First-principles data

Q: What does optB88-vdW//rev-vdW-DF2 give for SiCl2N(CH3)2 adsorbed on δ-Ni2Si(100) (b < a < c setting) with Ni termination (remark: the same calculation in rev-vdW-DF2 missed its lab check)?
A: The ΔEf (references: CH4(g), NH3(g), SiH4(g), HCl(g), H2(g)) is -2.36 eV.

Task: estimate the optB88-vdW//rev-vdW-DF2 result for Al(N(CH3)2)3Cl adsorbed on Al-terminated θ-CuAl2(001) (remark: the same calculation in rev-vdW-DF2 missed its lab check).
Answer: formation energy with Al(s), CH4(g), NH3(g), HCl(g) and H2(g) as reference species -0.22 eV